Simulation summary

Crystal & Case & Method & Remark & Core-level Hf 4f7/2 binding-energy shift (relative to the substrate's own line) [eV] \\
\hline
hydroxylated ($\bar{1}$11) surface of monoclinic HfO$_{2}$ with 2.3 terminal and 2.3 bridging OH groups per nm² & surface Hf atom (bonded to 6 O, and to N of the adsorbate; 1.7 Å below the adsorbate-free surface's top heavy atom; one of 2 alike) beside the adsorbed product of the step O-Hf(NMe2)3* → O-Hf(NMe2)(NMeCH2)* + HNMe2 (earlier: Hf(NMe2)4 binds at O-H and loses NMe2 as HNMe2), adsorption density 0.76 nm⁻² & PBEsol ΔSCF on r2SCAN+rVV10 geometries & its lab check passed, but had no case like this; the product may have lower forms; less sure for a transition metal in a compound & -0.17 \\